Calculated properties

| Formula | Space group | Theory | net spin moment [μB per atom] |
|---|---|---|---|
| PtAl₅ | I4/mcm, tetragonal | DFT-r2SCAN | 0.0 |
| TiNb2 | C2/m | DFT-r2SCAN | 0.0 |
| Mg₃WN₄ | Pmn2₁, orthorhombic | r2SCAN+rVV10 | 0.0 |
| PdHf₆Mo₁₁O₄₈ | Cm, monoclinic | r2SCAN+rVV10 | 0.0 |